compound	symmetry	method	V/N [Å³ per atom]
Al₃Ca₃Pd	No. 12	r2SCAN meta-GGA	25.0
Pd₅PtSe₁₂	No. 12	r2SCAN+rVV10	21.1
Fe₉O₃₂P₈Zn₃	No. 2	r2SCAN+U	11.6
Cu₂LaO₅Sr	No. 123	r2SCAN meta-GGA	12.7
Ga₂NiRh₃	No. 123	r2SCAN meta-GGA	13.2
Ag₃Cs₂F₁₂Na	No. 148	r2SCAN meta-GGA	17.5
F₃HTl	No. 15	r2SCAN meta-GGA	13.2
Ti3SbN	Cmcm	r2SCAN meta-GGA	14.8
La₃OY	No. 221	r2SCAN+rVV10	27.6
Li₃NpSe₆Y₂	No. 12	r2SCAN meta-GGA	23.7
AgSc₄	No. 139	r2SCAN meta-GGA	23.2
Be₂CsH₂P	No. 63	r2SCAN meta-GGA	17.8
NaLi2NpCl6	R3	r2SCAN meta-GGA	23.8
Zr6Co7Al16	Fm-3m	r2SCAN meta-GGA	14.9
GaPdRhTi	No. 119	r2SCAN meta-GGA	14.4
As₂Au₃Na₂Tl	No. 166	r2SCAN meta-GGA	23.6
BaCeCuSe3	Cmcm	r2SCAN+rVV10	27.1
Co₇Ga₁₆Ti₆	No. 139	r2SCAN meta-GGA	13.8
BaS₃SrZn	No. 62	r2SCAN+rVV10	25.1
AgBiCs₂F₆	No. 225	r2SCAN meta-GGA	20.5
CoO₆RhY₂	No. 14	r2SCAN+U	10.8
NiAsO₄·H₂O	No. 15	r2SCAN+U	9.9
CuNaPuSe₂Te	No. 11	r2SCAN+rVV10	25.8
Bi₂Rh₂TiZr	No. 6	r2SCAN meta-GGA	21.1